DFT results

Q: What does vdW-DF3-opt2 give for niobium on the tungsten site (Nb<sub>W</sub>) (next to 1 Ge and 9 Si) in ordered W<sub>0.75</sub>Mo<sub>0.25</sub>Ge<sub>0.25</sub>Si<sub>1.75</sub> (Imm2) (substituted fraction x = 1/9)?
A: The mean density of states in a window of roughly ±0.4 eV centred on E<sub>F</sub> is 0.190 states/eV per atom.

Task: estimate the r2SCAN result for BaSr<sub>2</sub>RuO<sub>5</sub> (Imm2).
Answer: mean density of states in a window of roughly ±0.4 eV centred on E<sub>F</sub> 0.310 states/eV per atom, spin polarization ratio near the Fermi energy -34.82 % and maximum local spin moment 0.529 μ_B

Q: What does HSE06 give for TiTaMo<sub>2</sub> (P4/mmm)?
A: The mean density of states in a window of roughly ±0.4 eV centred on E<sub>F</sub> is 1.044 states/eV per atom.

Task: estimate the LDA result for a neutral Si vacancy in Sc4SiAsS2 (P2/m) (32-atom cell).
Answer: mean density of states in a window of roughly ±0.4 eV centred on E<sub>F</sub> 0.364 states/eV per atom

Task: estimate the r2SCAN result for Zr2AlFe7Au2 (P21) (middle pair).
Answer: mean density of states in a window of roughly ±0.4 eV centred on E<sub>F</sub> 0.678 states/eV per atom, spin polarization ratio near the Fermi energy -33.22 %, net spin magnetization integrated over the cell 31.85 μ_B, maximum local spin moment 2.720 μ_B and energy change ΔE on forming the pair from isolated defects -0.173 eV

Task: estimate the r²SCAN+SOC result for a neutral vacant zirconium site (Va<sub>Zr</sub>) (site 3 of 3) in HfZr<sub>2</sub>N<sub>3</sub> (P-6m2) (48 atoms per supercell).
Answer: mean density of states in a window of roughly ±0.4 eV centred on E<sub>F</sub> 0.247 states/eV per atom

Task: estimate the r2SCAN result for platinum on the iridium site (Pt<sub>Ir</sub>) (site 1 of 3) in MgSc<sub>6</sub>Ir<sub>5</sub> (C2/m) (substituted fraction x = 1/10).
Answer: mean density of states in a window of roughly ±0.4 eV centred on E<sub>F</sub> 0.335 states/eV per atom

Task: estimate the r²SCAN+D3(BJ)-ATM result for lanthanum on the strontium site (La<sub>Sr</sub>) in Sr<sub>2</sub>Pd<sub>4</sub>InAs<sub>3</sub> (C222) (substituted fraction x = 1/6).
Answer: mean density of states in a window of roughly ±0.4 eV centred on E<sub>F</sub> 0.507 states/eV per atom

Task: estimate the PBEsol result for HfCrAlC (P-6m2).
Answer: mean density of states in a window of roughly ±0.4 eV centred on E<sub>F</sub> 0.637 states/eV per atom, spin polarization ratio near the Fermi energy 17.83 % and maximum local spin moment 1.159 μ_B

Q: What does r²SCAN-L give for Mg substituting for Nb (5-fold site) in gamma-Nb4N3 (I4/mmm) (25% Mg)?
A: The mean density of states in a window of roughly ±0.4 eV centred on E<sub>F</sub> is 0.308 states/eV per atom.

Task: estimate the HISS result for a neutral vacant nitrogen site (Va<sub>N</sub>) in CaInN (P4/nmm) (24 atoms per supercell).
Answer: mean density of states in a window of roughly ±0.4 eV centred on E<sub>F</sub> 0.096 states/eV per atom

Task: estimate the vdW-DF-cx result for a neutral Ge-on-Si antisite in Hf4GeSi (I422) (24-atom cell).
Answer: mean density of states in a window of roughly ±0.4 eV centred on E<sub>F</sub> 0.451 states/eV per atom